Computed values

formula & space group & system & method & remark & result \\
\hline
NbTa2 & Fd-3m & on the lattice of ZrTa2 & r2SCAN & doubtful & λ 1.101; conduction-electron mean free path at 300 K 1.342 nm \\
cubic SrYZn$_{2}$ & Fm-3m, no. 225 & - & PBEsol & doubtful: two programs disagree under PBEsol & λ 0.494 \\
L12 trinickel silicide & - & - & r2SCAN & doubtful & λ 0.124; conduction-electron mean free path at 300 K 9.321 nm \\
monoclinic MoTi$_{4}$ & C2/m, no. 12 & - & PBEsol & doubtful & λ 1.016; conduction-electron mean free path at 300 K 1.383 nm \\
cubic Ag$_{2}$InLu & Fm-3m, no. 225 & using the ScAg$_{2}$In cell parameters & PBEsol & - & λ 0.328; conduction-electron mean free path at 300 K 9.942 nm \\
orthorhombic CuIrVW & Pmmm, no. 47 & - & r2SCAN & - & λ 0.441; conduction-electron mean free path at 300 K 7.075 nm \\
GaP2 & Pa-3 & on the lattice of SiP2 & r2SCAN & - & λ 0.397; conduction-electron mean free path at 300 K 9.112 nm \\
orthorhombic IrNbTa$_{2}$ & Ama2, no. 40 & - & r2SCAN & - & λ 0.262; conduction-electron mean free path at 300 K 9.145 nm \\
orthorhombic AgAl$_{3}$ & Pmmn, no. 59 & - & r2SCAN & - & λ 0.326; conduction-electron mean free path at 300 K 20.46 nm \\
cubic PdZn$_{7}$ & Fm-3m, no. 225 & - & r2SCAN & - & λ 0.323; conduction-electron mean free path at 300 K 18.65 nm \\
orthorhombic Ba$_{2}$NaSr & Cmmm, no. 65 & using the Ba$_{2}$SrCa cell parameters & PBEsol & - & λ 0.447; conduction-electron mean free path at 300 K 4.042 nm \\
Nb6RhGa & Pm-3 & - & PBEsol & doubtful & λ 1.461; conduction-electron mean free path at 300 K 1.179 nm \\